Calculated properties

Crystal & Space group & Case & Method & Remark & Result \\
\hline
MoSeTe & P$\bar{6}$m2, hexagonal & neutral vacancy on the Se sublattice, 24-atom supercell, elemental reference states & r2SCAN+rVV10 & doubtful: it includes the strain energy of another functional's geometry & E$_{form}$ 3.6 eV \\
Mg$_3$AlGaO$_6$ & Cm, monoclinic & - & DFT (PBEsol) & - & lattice parameter a 5.524 Å; lattice constant b 3.189 Å; lattice parameter c 13.70 Å; mass per unit volume 3.690 g cm⁻³; mean NN distance 1.941 Å; average distance from Ga to its 5 nearest neighbors 1.898 Å \\
Ru$_2$Pt & C2/m, monoclinic & - & SevenNet-l3i5 (machine-learned potential) & - & V/N 14 Å^3/atom \\
PtPdGe$_2$ & P2$_1$/m, monoclinic & (010) facet, film thickness 3.6 Å & DFT-LDA & doubtful: it includes the strain energy of another functional's geometry & surface energy σ 1.1 J/m^2 \\
Rb$_2$ClI & P4/mmm, tetragonal & substitutional Te impurity at the Cl site, substitution level 1/8 & MACE-MPA-0 (machine-learned potential) & - & ΔE$_{sub}$ 2.8 eV \\
ThCr2Si2-type BaRh$_2$As$_2$ & I4/mmm, tetragonal & (101) facet, film thickness 3.8 Å & DFT-LDA & - & electronic DOS in a window of about ±0.2 eV centered on the Fermi energy 1.173 states/eV per atom \\
Cu$_3$Ni$_3$Se$_5$S & P3m1, trigonal & - & r2SCAN meta-GGA & - & V/N 18 Å^3/atom \\
hafnium oxysulfide & P2$_1$3, cubic & (001) facet, film thickness 8.4 Å & PBE0@PBE & - & electron affinity 2.1 eV \\
FeNiSi$_2$ & P2$_1$, monoclinic & (001) facet, film thickness 8.9 Å & DFT (PBE) & doubtful & mean NN distance 2.282 Å; vertical distance between the film's topmost and bottommost nuclei 8.145 Å; minimum interatomic distance 2.234 Å \\
titanium trisulfide & P2$_1$/m, monoclinic & 2D sheet, 2 monolayers & PBE+D3(BJ) & - & cleaving energy 0.5 J/m^2 \\
HfZrS$_4$ & - & substitutional Ta impurity at the Hf site in a sheet, with 25% tantalum & SCAN & - & calculated widest DOS gap near the Fermi level E$_F$ 1.252 eV; calculated energy gap between occupied and unoccupied states 0.000 eV \\
CsKCd2Cl6 & Fm-3m & - & MACE-MPA-0 (machine-learned potential) & doubtful: the cell and its end members may not have kept one structure & excess enthalpy over a mechanical mixture of Pm$\bar{3}$m CsCdCl$_3$ and Pm$\bar{3}$m KCdCl$_3$ 0.395 meV per atom \\